| Formula | Space group | Functional | Result |
|---|---|---|---|
| orthorhombic Er₂Pt | Pnma, #62 | DFT (r2SCAN) | K0 80 GPa |
| WNi8 | I4/mmm | DFT (r2SCAN) | total spin magnetic moment with spin-orbit coupling 1.61 μB per formula unit |